Computed values

| crystal | functional | remark | log10 of the rate constant of the forward reaction in s⁻¹ at 200 °C | log10 of the rate constant of the forward reaction in s⁻¹ at 300 °C | log10 of the rate constant of the forward reaction in s⁻¹ at 400 °C |
|---|---|---|---|---|---|
| the reaction Mo(CH2CHCH2)Cp(CO)* → Mo(CH2CHCH2)(CO)* + (Cp)* on Mo(111) | harmonic transition-state theory on optB88-vdW//rev-vdW-DF2 | the same calculation in rev-vdW-DF2 missed its lab check on barriers; an adsorbate's ring lies on the surface, and has nearly left its metal; DFT didn't follow the whole path | 9.7 | 10.4 | 10.9 |